Computed values

At the MACE-MPA-0 (machine-learned potential) level, MnRb2I4 [I4/mmm] shows a Debye temperature from elastic wave velocities of 134.2 K.
According to PBEsol, Cs6B2AsP3 [P1] has an εs of 10.
At the r2SCAN level, ZnPtTi4 [Cmmm] shows a lowest optical phonon frequency at Γ (imaginary shown as negative) of 62.87 cm-1.
According to HSE06+BSE, WCdBa2O6 [I4/m] (pressurized to 6 GPa) has a lowest bright exciton energy of 4.218 eV and a n(589 nm) with excitonic effects of 2.256.
At the PBEsol level, Ti2ScN2 [Immm] shows an isotropic aggregate VP of 8.780 km s⁻¹, a transverse sound velocity vt of the polycrystalline aggregate of 5.337 km s⁻¹ and a Debye temperature from elastic wave velocities of 765.1 K.
At the N12 level, Ti6TaMoGe4 [C2/m] shows an atomic volume of 15 A^3/atom.
According to PBEsol, Ag2BiGaS4 [I-4] (on the lattice of Ag2BiGaSe4) has an εs of 15.
According to r2SCAN, InKCl3 [R3] (under biaxial strain of -1% in the (0001) plane) has a strain energy of 0.400 meV per atom and an average in-plane stress (σxx + σyy)/2 (tensile > 0) of -0.214 GPa.